Calculated properties

a-SiO2 with OH coverage of 4.1 nm⁻², Si atom (in a molecule with no bond to the surface; bonded to 2 H and 2 N) of intact adsorbed SiH2(NEt2)2, at a coverage of 0.69/nm² / HSE06 ΔSCF on r2SCAN+rVV10 geometries (remark: its lab check passed, but had no case like this; one small patch, and a learned potential made the glass; the surface is metastable, as it has a lower form) / Si 2p3/2 core-electron binding energy (CEBE) from the adsorbate-free substrate's vacuum level on a scale anchored to one measured line: 106.35 eV / binding energy offset of the silicon 2p3/2 photoemission peak from the substrate's own peak: -2.56 eV
amorphous In-Ga-Zn oxide (In:Ga:Zn = 4:2:3), Ga atom (bonded to 4 O; 3.15 Å from the defect) at an O vacancy holding one H (charge -1; as H on metal; the missing O was bonded to 2 In and 1 Ga; nearest metals In at 1.9 Å, In at 2.1 Å, Ga at 2.9 Å, In at 3.1 Å and Ga at 3.2 Å) / DFT-r2SCAN (remark: such values missed their lab check; a learned potential made the glass; it may ionize in a larger cell; metals trap two of the electrons, and in HSE06 such forms are almost never as stable as charge +1; includes a lasting rearrangement of the glass; the sign means little, as η is near 1) / ⁷¹Ga C_Q: -16.6 MHz / EFG tensor asymmetry: 0.99
β-PbF2(111), reaction Pb* + 2 F* + Si(CH3)3(OCH3)(g) → Pb vacancy + PbF(OCH3)(g) + SiF(CH3)3(g) at a top Pb atom (originally bonded to 7 F), 1.35 nm² cell / ωB97M-V//r2SCAN+rVV10 (remark: r2SCAN+rVV10 missed its lab check on which materials etch; the vacancy's form may be peculiar to r2SCAN+rVV10) / ΔE_overall per atom removed: 2.84 eV
germanium, Ta(i) / DFT-HSE06 (remark: a lower state may be missing; a charge may not be stable; this method missed its lab check) / highest stable charge q: 2 e
an adatom of Fe on free-standing monolayer 2H-WS2 / DFT-HSE06 (remark: not checked against measurements) / binding energy of the free neutral atom to the sheet (positive if bound): 0.49 eV
β-Si3N4 [P63/m], Sb on N's site, charge 0, on the N site with 3 Si at 1.73 to 1.74 Å, atom: Si with 3 N at 1.73 to 1.76 Å and 1 Sb at 2.38 Å, 1.9 Å from the defect / r2SCAN ΔSCF (remark: such values missed their lab check; the frozen core may make Si's shifts 10 to 20% too large) / Si 2p XPS chemical shift relative to the defect-free host: -0.96 eV / initial-state contribution to the Si 2p core-level shift relative to the perfect crystal: -0.45 eV / screening contribution to the Si 2p binding-energy shift with respect to the pristine crystal: -0.51 eV
ruthenium [P6_3/mmc, no. 194], As(Ru) / DFT-r2SCAN / defect relaxation volume (216-site supercell): 1.4 Å^3 / shortest defect–Ru distance: 2.67 Å / Bader charge on the As point-defect atom: -0.16 e
dissociation of adsorbed CH3CHCH to adsorbed CH3CCH and H on Sc/Si-terminated ScSi(010) (unit cell with c < a < b) / optB88-vdW//rev-vdW-DF2 (remark: not checked against measurements; the program warned about an electronic state) / ΔrE for separately adsorbed species: 0.28 eV
K adatom on pristine freestanding monolayer h-BN / rev-vdW-DF2 on r2SCAN+rVV10 geometries (remark: the same calculation in r2SCAN+rVV10 missed its lab check) / maximum binding energy over all sites, relative to the free atom (positive = bound): 0.22 eV / penetration transition-state energy vs. free atom: 10.60 eV
stack of SiO2 on the polar faces of 4H-SiC (model 4), interface 2, the C face, (000-1), of 4H-SiC against SiO2 / TASK (remark: one small model of the interface; the same calculation in HSE06 missed its lab check) / valence band offset (VBM of 4H-SiC less that of amorphous SiO2): 2.29 eV / conduction band offset (CBM of amorphous SiO2 less that of 4H-SiC): 3.25 eV
amorphous In-Ga-Zn-O (In:Ga:Zn = 3:1:2), O atom (bonded to 2 In and 2 Zn at 1.98 to 2.27 Å), pristine, quenched model 1 / HSE06 on r2SCAN geometries (remark: such values missed their lab check; a learned potential made the glass) / ¹⁷O C_Q: 3.10 MHz
a-InGaZnO4 at a low density of 5.53 g/cm³, Ga atom (with a share of the trapped electrons; neighbours O at 1.87, 1.91 and 1.96 Å; nearest metal Zn at 2.61 Å; 1.46 Å from the defect) at an O vacancy (charge 0; the missing O was bonded to 1 In, 1 Ga and 1 Zn; nearest metals Ga at 1.5 Å, Zn at 1.7 Å, In at 2.1 Å, Ga at 2.8 Å and Ga at 3.3 Å) / LAK on r2SCAN geometries (remark: such values missed their lab check; a learned potential made the glass) / ⁷¹Ga C_Q: -18.7 MHz / EFG tensor asymmetry: 0.48
beta-gallium oxide, Cl(O), Wyckoff letter i, multiplicity 4, bonded to 3 Ga, mean bond length 1.91 Å / DD-RSH-CAM (remark: a further charge may be stable; this method missed its lab check) / highest stable charge q: 1 e / minimum stable charge state: 0.00 e
gas-phase dissociation SiEt3Cl → SiEt2Cl + C2H5 / B2GP-PLYP-D3(BJ)//ωB97X-D3(BJ) (remark: not checked against measurements) / D_0: 3.71 eV
the aqueous cleavage of the Si-H bond of SiH(SiH3)2-H (a cluster model of silicon) by HCl, 3 further explicit waters, etchant at 1 mol/L, its parts already together, direct path with no adduct / LC-ωPBE-D3(BJ)/SMD//B3LYP-D4 (remark: this method missed its lab check; the change with temperature is unreliable) / log10 of the reaction rate per bond in 1/s from the Eyring equation at 80 °C with the preassociated etchant complex at 1 M: -3.9
hcp Ru(0001) / 7.2 Cl atoms per nm² / CsCl-type RuAl(110) junction, ordered bottom → top, 15:8 lateral supercell, strained ≤2%, close-packed directions in parallel / DFT-r2SCAN (remark: an idealized interface; a lower structure may exist) / net charge per unit area of the Cl from Bader analysis: -4.9 e/nm²
amorphous In-Zn-O with In:Zn = 1:1, In atom (neighbours O at 2.03, 2.09, 2.12, 2.18 and 2.32 Å; nearest metal Zn at 3.11 Å; 3.28 Å from the defect) at interstitial H (charge 0; as H on metal; nearest metals Zn at 1.7 Å, Zn at 1.8 Å, In at 2.4 Å, Zn at 3.2 Å and In at 3.3 Å) / LAK on r2SCAN geometries (remark: a learned potential made the glass; the structure isn't a minimum in HSE06; the isotropic part lacks core polarization; this form is never the stable one in HSE06) / ¹¹⁵In Fermi contact hyperfine coupling: -51.9 MHz / ¹¹⁵In hyperfine coupling tensor principal component (smallest in magnitude): -50.0 MHz / principal value of A(¹¹⁵In) with the second-largest magnitude: -51.3 MHz / principal value of A(¹¹⁵In) with the largest magnitude: -54.5 MHz
transition state (TS) of the reaction SiCl3(CH2CH2CH3)(g) + Si(NH2)(OSiH3)3(g) → Si(OSiH3)3(NHSiCl2(CH2CH2CH3))(g) + HCl(g), singlet path; second reactant: a molecular model of an amino group on oxide; surface modeled: silicon oxynitride / ωB97X-D3(BJ) / interatomic distance R(H-Cl) of the incipient bond: 2.25 Å / MBO(H···Cl) for the bond being formed: 0.07
bare TiN(100), (2,4-dimethylpentadienyl)(ethylcyclopentadienyl)ruthenium adsorbed on a full inhibitor layer of aniline (bound by aniline → C6H6N* + ½ H2; 4.5 per nm²), 1.78 nm² cell / r2SCAN+rVV10 (remark: its electronic state is in doubt) / shortest distance from the molecule's Ru to an inhibitor's H: 2.91 Å / precursor Ru height above the top non-hydrogen atom of the undisturbed layer: 3.6 Å / Q_Bader(adsorbate): 0.01 e
amorphous RuO2 film on Ru(0001) bearing 3.8 OH/nm² (model of the native oxide on Ru), tetrakis(dimethylamido)hafnium adsorbed on a full inhibitor layer of (dimethylamino)trimethylsilane (bound by SiMe3(NMe2) + H* → SiC3H9* + C2H7N; 2.5 per nm²), in-plane cell area 1.57 nm², pressure of the gas 10 Pa / transition-state theory on r2SCAN+rVV10 (remark: not checked against measurements; one patch of a glass that a learned potential made; with estimated vibrations) / log10 of the equilibrium fractional coverage by the intact molecule at 250 °C, ignoring reactions: -9.2
silicon, Sn(Si)-H(i), charge -1, C3v symmetry, atom: the defect's H, with 1 Si as neighbours / DFT-r2SCAN / ωE (stiffest axis, all other atoms clamped): 1375 cm⁻¹ / middle principal Einstein frequency of the atom with the rest of the lattice held fixed: 767 cm⁻¹ / ν̃_E (softest axis, all other atoms fixed): 766 cm⁻¹
gas-phase dissociative ionization e⁻ + Ru(allyl)Cl(CO)3 → Ru(allyl)(CO)3 + Cl⁺ + 2 e⁻ / ωB97M-V//ωB97X-D3(BJ) (remark: not checked against measurements) / Eth (thermochemical, 0 K): 16.52 eV
gas-phase oxidative-addition TS for PtCl2(CO)2 + SiH4 → PtH(SiH3)Cl2(CO)2, along the singlet reaction coordinate / ωB97X-D3(BJ) / magnitude of the imaginary wavenumber: 216 cm⁻¹ / sum of Hirshfeld charges on the atoms of the first reactant: -0.03 e
4H-silicon carbide, H(C), 4H polytype, quasi-cubic (k) C site, charge +1, H relaxed off the site, no free-carrier scattering, 1e20 defects/cm³, 300 K, relaxation-time approximation / r2SCAN + T-matrix and Boltzmann transport (remark: this method missed its lab check on dopants that give free carriers; the defect's scattering is probably a little low) / frequency at which the cumulative κL reaches 50% of its total: 2.6 THz / phonon mean free path at 50% cumulative thermal conductivity: 330 nm